Calculated properties

Q: What does revPBE give for neutral V_Zr in ZrO2 [P42/nmc] (24-atom host supercell, Zr-rich regime) (remark: doubtful: it includes the strain energy of another functional's geometry)?
A: The E_form is 15.4 eV.

Task: estimate the PET-OMAD-S (machine-learned potential) result for a neutral In vacancy in InAlNSb [P3m1] (36-atom cell, from the pure elements).
Answer: E_form 1.1 eV

Q: What does PET-MAD-S 1.6 (machine-learned potential) give for neutral V_Li in LiIn [Pm-3m] (32-atom host supercell, Li-rich regime)?
A: The E_form is 0.9 eV.

Task: estimate the r2SCAN result for neutral V_Ni in Fe2PtNi [Cmmm] (32-atom simulation cell, with respect to the elemental phases).
Answer: E_form 1.7 eV

Task: estimate the MACE-MPA-0+D3(BJ) (machine-learned potential) result for a neutral H interstitial in Hf3Zr2Se10 [P-3m1] (45-atom cell, from the pure elements).
Answer: E_form 0.5 eV

Task: estimate the PET-MAD-S 1.6 (machine-learned potential) result for neutral V_Ba in cubic BaMoO3 (35-atom simulation cell, with respect to the elemental phases).
Answer: E_form 4.0 eV

Task: estimate the rVV10 result for neutral V_S (site 2 of 2) in NiGaS2Br2 [Pmm2] (24-atom simulation cell, with respect to the elemental phases).
Answer: E_form 0.9 eV

Task: estimate the PBEsol result for neutral V_B (site 2 of 2) in BP [P-6m2] (36-atom host supercell, P-rich regime) (remark: doubtful: it includes the strain energy of another functional's geometry).
Answer: E_form 3.9 eV

Q: What does PBE give for neutral Na_As in NaMnAs [P4/nmm] (24-atom simulation cell, with respect to the elemental phases) (remark: doubtful: it includes the strain energy of another functional's geometry)?
A: The E_form is 4.1 eV.

Q: What does SCAN give for a neutral H interstitial in InBP2 [R3m] (28-atom cell, from the pure elements) (remark: doubtful: it includes the strain energy of another functional's geometry)?
A: The E_form is -0.1 eV.

Q: What does r2SCAN+rVV10 give for neutral V_Pt (next to 3 S and 3 Te) in Pt2SSe2Te [P3m1] (24-atom simulation cell, with respect to the elemental phases) (remark: doubtful: it includes the strain energy of another functional's geometry)?
A: The E_form is 2.9 eV.

Q: What does MS2 give for neutral Si_i in Ge3Si5 [Amm2] (in-plane strain: +4.5% biaxial, plane: (001), cell size: 32 atoms, μ_Ge at the Ge-rich limit) (remark: doubtful: it includes the strain energy of another functional's geometry)?
A: The E_form is 3.8 eV.

Task: estimate the MACE-MPA-0 (machine-learned potential) result for neutral O_i in ScBAs2 [Cm] (36-atom simulation cell, with respect to the elemental phases).
Answer: E_form -3.4 eV

Task: estimate the MACE-MPA-0 (machine-learned potential) result for neutral V_As (site 5 of 6) in YSc3AlInAs6 [Pmm2] (24-atom simulation cell, with respect to the elemental phases).
Answer: E_form 1.9 eV

Q: What does PBEsol give for a neutral In vacancy in Ba4Mg2In2Si3Ge [Fmm2] (24-atom cell, from the pure elements)?
A: The E_form is 1.6 eV.

Task: estimate the PBE result for neutral Si_Pd in MnP-type PdSi (32-atom host supercell, Si-rich regime) (remark: doubtful: it includes the strain energy of another functional's geometry).
Answer: E_form 1.8 eV

Q: What does LAK give for neutral H_i in SiGe3N4O2 [P1] (30-atom simulation cell, with respect to the elemental phases) (remark: doubtful: it includes the strain energy of another functional's geometry)?
A: The E_form is 2.5 eV.

Q: What does SevenNet-l3i5 (machine-learned potential) give for neutral Au_As (3-fold site) in BaAuInAs2 [P3m1] (30-atom simulation cell, with respect to the elemental phases)?
A: The E_form is 0.6 eV.

Task: estimate the PBE result for neutral Cu_i in Cs2HgGeCl6 [Amm2] (30-atom simulation cell, with respect to the elemental phases) (remark: doubtful: it includes the strain energy of another functional's geometry).
Answer: E_form 1.8 eV

Task: estimate the PBEsol result for neutral V_Se in Cd2TeSe [P-4m2] (32-atom simulation cell, with respect to the elemental phases) (remark: doubtful: it includes the strain energy of another functional's geometry).
Answer: E_form 2.9 eV

Task: estimate the PBEsol result for neutral Se_S in CdZnSSe [Pmm2] (+0.75% biaxial strain in the (100) plane ({100} in the parent tetragonal cell), 32-atom supercell, referenced to the pure elements).
Answer: E_form 0.2 eV

Task: estimate the PET-OMat-S (machine-learned potential) result for neutral H_i in A15 Nb3Pt [Pm-3n] (32-atom host supercell, Pt-rich regime).
Answer: E_form 0.2 eV

Q: What does PBEsol give for a neutral Te vacancy (next to 6 Bi) in GeBi2Sb2Te7 [P-3m1] (36-atom cell, from the pure elements) (remark: doubtful: it includes the strain energy of another functional's geometry)?
A: The E_form is 2.1 eV.

Q: What does PBE give for neutral Li_i in CdZn5O6 [P3m1] (36-atom simulation cell, with respect to the elemental phases)?
A: The E_form is -0.5 eV.